Computed values

pristine (001) facet of monoclinic-phase HfO2, ordered monolayer of the carboxylic acid C12H24O3 (R-COOH → RCOO* + H*, R = 11-hydroxyundecyl, H* on a surface anion), coverage 2.53 molecules nm⁻², 2 per surface cell
functional: BEEF-vdW on rev-vdW-DF2 geometries
remark: this kind of calculation missed its lab check; such changes were mostly too negative; the surface may rebuild to a lower form; includes a rearrangement of the surface
coating-induced work function change Δφ from the vacuum level shift under flat-band conditions: -1.65 eV